First-principles data

Within HSE06 on r2SCAN geometries, an In atom (bonded to 5 O; 2.73 Å from the defect) at interstitial H (charge -1; as a hydroxyl; nearest metals Ga at 2.4 Å, In at 2.5 Å, In at 2.7 Å, In at 2.9 Å and In at 3.1 Å) in amorphous InGaZnO4 (remark: such values missed their lab check, which had only other elements; a learned potential made the glass; metals trap two of the electrons, and in HSE06 such forms are almost never as stable as charge +1; includes a lasting rearrangement of the glass) is found to have a ¹¹⁵In quadrupolar coupling constant C_Q of 348 MHz.